Simulation summary

| crystal | space group | case | method | remark | ω_max(Γ) [cm⁻¹] |
|---|---|---|---|---|---|
| Fe-Co-Ni compound FeCoNi | Imm2, orthorhombic | - | MACE-MPA-0 (machine-learned potential) | without LO-TO splitting | 222 |
| TaNbN2 (tantalum niobium nitride) | P-6m2, hexagonal | - | PET-OMat-S (machine-learned potential) | without LO-TO splitting | 635 |
| InGaSe2 (indium gallium selenide) | R3m, rhombohedral | - | DFT (LDA) | without LO-TO splitting | 271 |
| Al2CO | R3m, rhombohedral | - | DFT-PBEsol | without LO-TO splitting | 767 |
| Zn2SeTe | Pmn2_1, orthorhombic | - | DFT-PBEsol | without LO-TO splitting | 213 |
| Sn3ZnO4 (tin zinc oxide) | Amm2, orthorhombic | - | PBE+D3(BJ) | without LO-TO splitting | 498 |
| Mn2FeGe (manganese iron germanide) | Ama2, orthorhombic | - | PET-OMat-S (machine-learned potential) | without LO-TO splitting | 300 |
| SnSi2Ge3 | P3m1 | - | PET-OMat-S (machine-learned potential) | without LO-TO splitting | 377 |
| YSc3InN5 (yttrium scandium indium nitride) | Imm2, orthorhombic | - | PET-OMAD-S (machine-learned potential) | without LO-TO splitting | 614 |
| CdMnTe2 (cadmium manganese telluride) | P3m1, trigonal | - | DFT-PBEsol | not the ground state; without LO-TO splitting | 185 |
| Zn5S2SeTe2 | Imm2 | - | PET-OMat-S+D3(BJ) (machine-learned potential) | without LO-TO splitting | 294 |
| TiSiO4 | Cmmm, orthorhombic | - | DFT (LDA) | without LO-TO splitting | 872 |
| Pd2TeSe3 | P2_1, monoclinic | - | DFT-PBE | without LO-TO splitting | 246 |
| Ta-Nb compound Ta3Nb | Cmmm, orthorhombic | - | DFT-PBE | without LO-TO splitting | 157 |
| K2MgH2F2 | I4/mmm | - | SevenNet-l3i5 (machine-learned potential) | without LO-TO splitting | 1079 |
| Ca-Pt-Zn compound Ca2PtZn | Amm2, orthorhombic | - | DFT-PBE | without LO-TO splitting | 204 |
| CoNi3B2 (cobalt nickel boride) | Fmm2, orthorhombic | - | MACE-MPA-0 (machine-learned potential) | without LO-TO splitting | 487 |
| Nb2WMo | Cmmm | - | PET-MAD-S 1.6 (machine-learned potential) | without LO-TO splitting | 203 |
| InGa2Al2P5 | Imm2 | - | DFT (LDA) | without LO-TO splitting | 460 |
| Ta-Ru-Al compound TaRu2Al | P4/mmm, tetragonal | - | DFT-PBE | without LO-TO splitting | 352 |
| Sn2SiGe3 | Cm | - | SevenNet-l3i5 (machine-learned potential) | without LO-TO splitting | 340 |
| CoNiAl2 | I4/mmm | - | DFT-PBE | without LO-TO splitting | 356 |
| YGaAlN3 | P21 | - | SevenNet-0 (machine-learned potential) | without LO-TO splitting | 688 |
| InGaS3 | Cc | - | DFT-PBEsol | without LO-TO splitting | 393 |
| graphite (C) | P6_3/mmc, hexagonal | 2D sheet, 2 layers thick | DFT (LDA) | without LO-TO splitting | 1616 |
| SrCuZnGe2 (strontium copper zinc germanide) | I-4m2, tetragonal | - | PET-OMat-S (machine-learned potential) | without LO-TO splitting | 207 |
| ZrTi2CN2 | I4/mmm, tetragonal | - | DFT-PBEsol | without LO-TO splitting | 648 |
| AgCuAl2 | Imm2 | - | EAM (force field) | doubtful: it relaxed to a cell whose proportions differ from the given one's by over 8%; without LO-TO splitting | 310 |
| SnGeSb2Te5 | Cm | - | DFT-PBEsol | without LO-TO splitting | 147 |
| Y-Ag compound Y3Ag2 | P4/mbm, tetragonal | - | MACE-MPA-0 (machine-learned potential) | without LO-TO splitting | 125 |
| SnPtS4 (tin platinum sulfide) | P2/m, monoclinic | - | PBE+D3(BJ) | without LO-TO splitting | 333 |
| CoCu | C2/m | - | MACE-MPA-0 (machine-learned potential) | without LO-TO splitting | 251 |